First-principles data

r2SCAN predicts that W self-diffusion along the Σ3 (111)[1-10] symmetric tilt grain boundary in bcc W (remark: this method missed its lab check) has a W vacancy formation energy of 1.67 eV and a formation energy E_f of the W self-interstitial defect of 1.10 eV.